Q: What does r2SCAN give for Ga2IrSc (P2_1/m)?
A: The DOS within ~0.2 eV of E_F is 0.540 states/eV per atom.

Q: What does LDA give for BiSbSeTe2 (Cm)?
A: The average electron effective mass is 0.15 m_e.